Calculated properties

compound  symmetry  theory  cell volume per atom [Å^3/atom]
SrGa2Si2  P-3m1  MS-B86bl  22.9